With r²SCAN+rVV10, we obtain for the (011) surface of SrYAgSe3 [Cmcm] (ending in Ag over Se) an outer atoms move out from slab middle (Ag) of -0.08 Å.
With r2SCAN meta-GGA, we obtain for the (001) ScRh₄In₃ surface [I4/mmm] (top layer half a layer of In, then 2 Rh) an outer atoms move out from slab middle (In) of -0.15 Å.
Calculations on the (111) Tb₃Tl₅ surface [Cmcm] (top layer Tl, then Tl and Tb) with r2SCAN meta-GGA yield an outer atoms move out from slab middle (Tl) of -0.11 Å.
Calculations on the (0001) 1T-NbTe₂ surface (top layer Te, then Nb) with r²SCAN+rVV10 yield an outer atoms move out from slab middle (Te) of -0.01 Å.
With r2SCAN meta-GGA, we obtain for the (001) Y₃Rh₃Ga₈ surface [Immm] (top layer YGa₂, then 2 Ga) an outer atoms move out from slab middle (Ga) of -0.02 Å and an outer atoms move out from slab middle (Y) of -0.08 Å.
Calculations on the (110) Nb₄B₃C₂ surface [Cmcm] (top layer Nb, then Nb and C) with r2SCAN meta-GGA yield an outer atoms move out from slab middle (Nb) of -0.11 Å.
With r2SCAN meta-GGA, we obtain for the (201̄) La₃Ga₄Al₂ surface [C2/m] (top layer Ga, then La) an outer atoms move out from slab middle (Ga) of -0.01 Å.
With r2SCAN meta-GGA, we obtain for the (110) YCrO₄ surface [I4₁/amd] (top layer 2 O, then YCr) an outer atoms move out from slab middle (O) of 0.06 Å.
With r2SCAN meta-GGA, we obtain for the (101̄0) Nd₃MnAlS₇ surface [P6₃] (top layer half a layer of Mn, then 2 S) an outer atoms move out from slab middle (Mn) of -0.40 Å.
With r2SCAN meta-GGA, we obtain for the (010) Ba₂NiIrIn₄ surface [Amm2] (top layer Ba₂NiIrIn₄, then Ba₂NiIrIn₄) an outer atoms move out from slab middle (Ba) of 0.03 Å, an outer atoms move out from slab middle (Ni) of -0.32 Å, an outer atoms move out from slab middle (Ir) of -0.29 Å and an outer atoms move out from slab middle (In) of 0.04 Å.
Calculations on the (111) B2 ScRu surface (top layer half a layer of Ru, then Sc) with r2SCAN meta-GGA yield an outer atoms move out from slab middle (Ru) of -0.49 Å.
With r²SCAN+rVV10, we obtain for the (110) Ba₃In₂P₄ surface [C2/c] (top layer InP, then Ba) an outer atoms move out from slab middle (In) of -0.44 Å and an outer atoms move out from slab middle (P) of 0.16 Å.
Calculations on the (100) surface of MgFeAlO4 [P4122] (ending in half a plane of Fe over 2 O) with r²SCAN+U yield an outer atoms move out from slab middle (Fe) of -0.24 Å.
With r2SCAN meta-GGA, we obtain for a (001)-oriented surface of PbAlO(BO₃) [Pnma] (top layer O, then Pb, B, 2 O, O and 2 Al) an outer atoms move out from slab middle (O) of 0.11 Å.
With r2SCAN meta-GGA, we obtain for the (010) Zn₂SiO₅ surface [Imm2] (top layer 2 O, then 2 Zn) an outer atoms move out from slab middle (O) of 0.00 Å.
With r2SCAN meta-GGA, we obtain for the (101̄0) SrRhTeO₆ surface [P3̄1c] (top layer Te (out of RhTe), then half a layer of O, half a layer of O, Rh (out of RhTe) and Sr₂O₄) an outer atoms move out from slab middle (Te) of 0.04 Å.
With r²SCAN+rVV10, we obtain for the (101) BaLaO surface [P4/nmm] (top layer La, then O) an outer atoms move out from slab middle (La) of -0.12 Å.
Calculations on the (110) LaNiB₃O₇ surface [Cmme] (top layer half a layer of BO, then O) with r²SCAN+U yield an outer atoms move out from slab middle (O) of -0.93 Å and an outer atoms move out from slab middle (B) of -0.12 Å.
Calculations on the (100) YMg₂Pd surface [Cmcm] (top layer YMg₂Pd, then YMg₂Pd) with r2SCAN meta-GGA yield an outer atoms move out from slab middle (Y) of -0.19 Å, an outer atoms move out from slab middle (Pd) of -0.17 Å and an outer atoms move out from slab middle (Mg) of 0.02 Å.
Calculations on the (201̄) CaCrOTe₂ surface [C2/m] (top layer half a layer of Cr, then Te) with r2SCAN meta-GGA yield an outer atoms move out from slab middle (Cr) of -1.50 Å.
With r2SCAN meta-GGA, we obtain for the (100) LaCrAsO surface [P4/nmm] (top layer LaCrAsO, then LaCrAsO) an outer atoms move out from slab middle (La) of -0.17 Å, an outer atoms move out from slab middle (Cr) of -0.38 Å, an outer atoms move out from slab middle (As) of -0.14 Å and an outer atoms move out from slab middle (O) of 0.01 Å.
Calculations on the (10-11) surface of Ti2C [R-3m] (ending in Ti over C) with r2SCAN meta-GGA yield an outer atoms move out from slab middle (Ti) of -0.17 Å.
Calculations on the (011) surface of Pr4N2Te3 [Pnma] (ending in Te over Pr) with r²SCAN+rVV10 yield an outer atoms move out from slab middle (Te) of 0.03 Å.
Calculations on the (110) Ca₄RhAg surface [C2/c] (top layer Ag, then Ca) with r2SCAN meta-GGA yield an outer atoms move out from slab middle (Ag) of -0.19 Å.
Calculations on the (001) Sr₅Sn₃ surface [I4/mcm] (top layer half a layer of Sn, then 2 Sr) with r2SCAN meta-GGA yield an outer atoms move out from slab middle (Sn) of -0.59 Å.
Calculations on the (103) surface of Sr3Fe2O7 [I4/mmm] (ending in O over half a plane of Sr and FeO) with r2SCAN meta-GGA yield an outer atoms move out from slab middle (O) of -0.24 Å.
With r²SCAN+U, we obtain for the (010) surface of CaMnSi2O6 [C2/c] (ending in 2 O over Ca) an outer atoms move out from slab middle (O) of -0.04 Å.
Calculations on the (101̄0) 2H-AlP surface (top layer AlP, then AlP) with r2SCAN meta-GGA yield an outer atoms move out from slab middle (Al) of -0.50 Å and an outer atoms move out from slab middle (P) of 0.17 Å.
With r2SCAN meta-GGA, we obtain for the (100) surface of wurtzite-derived Mg2SbN3 [Cmc21] (ending in Mg over N) an outer atoms move out from slab middle (Mg) of -0.16 Å.
Calculations on the (10-10) surface of hcp Ru [P63/mmc] (ending in Ru over Ru) with r2SCAN meta-GGA yield an outer atoms move out from slab middle (Ru) of -0.11 Å.
With r2SCAN meta-GGA, we obtain for the (011̄2) Sr₃Ag₂Al₇ surface [R3̄m] (top layer AgAl₂, then Sr) an outer atoms move out from slab middle (Ag) of -0.17 Å and an outer atoms move out from slab middle (Al) of -0.20 Å.
Calculations on the (101̄0) Cs₃Cr₂Br₉ surface [P6₃/mmc] (top layer half a layer of Cs, then Br) with r²SCAN+U+rVV10 yield an outer atoms move out from slab middle (Cs) of -0.13 Å.